PBE+U run on Fe3NdBa2O7 (Fmmm, no. 69) finished: V/N = 14.7 Å³ per atom